DFT results

monoclinic RbCsTl2BrCl3 in No. 6; r2SCAN; mean Cs-site bond distance (CN = 6): 3.449 angstrom